Calculated properties

When cubic La₃AlS (Pm3̄m) is calculated with LDA, the minimum optical phonon frequency ω_min at the Γ point (imaginary modes negative) is 36.57 cm⁻¹.
When tetragonal InAlPBi (P4̄m2) is calculated with LDA, the minimum optical phonon frequency ω_min at the Γ point (imaginary modes negative) is 29.60 cm⁻¹.